crystal, symmetry, functional, states at the Fermi level [per eV per atom]
Ba2Pt4InGe3, "P-4m2, no. 115", r²SCAN, 0.58
Pd6ZnIn, P4/mmm, r²SCAN, 0.90
Cu4AuSi, Imma, r²SCAN, 0.30
AuSn3Se2, "I4/mmm, no. 139", r2SCAN+rVV10, 0.27